{"compound": "Ti6MnSn2", "space_group": "P-62m, #189", "method": "r2SCAN", "DOS at the Fermi level [per eV per atom]": 0.64}